DFT results

At the TPSS level, a neutral Si vacancy defect (VSi) (next to 3 Ge and 1 Si) in ordered Si0.5Ge0.25Sn0.25 (P-3m1) (32-atom cell, chemical potentials of the pure elements) (remark: doubtful: it includes the strain energy of another functional's geometry) shows a formation energy of 2.2 eV.